Simulation summary

crystal, symmetry, functional, phonon free energy Fph(50 K) [meV atom⁻¹], phonon free energy Fph(100 K) [meV atom⁻¹], phonon free energy Fph(200 K) [meV atom⁻¹], phonon free energy Fph(298 K) [meV atom⁻¹], phonon free energy Fph(600 K) [meV atom⁻¹], phonon free energy Fph(1000 K) [meV atom⁻¹]
MnP2O7, P-1, r2SCAN+U, 100, 99, 94, 83, 19, -115